DFT results

Crystal	Symmetry	System	Functional	Remark	Result
BaBeSnO4	Cm	-	DFT-PBEsol	without LO-TO splitting	ω_max(Γ) 798 cm⁻¹
TaNbInC	P6̄m2	-	DFT-PBEsol	-	V/N 15.4 Å³ per atom
Nb₂Ni₃RhAl₆	I4mm	pressurized to 20 GPa	DFT-r2SCAN	-	V/N 12.4 Å³ per atom
Pd₄NiAu	P4/mmm	-	DFT-r2SCAN	-	transverse sound velocity v_t of the polycrystalline aggregate 2.037 km/s; elastic Debye temperature θ_D 279.0 K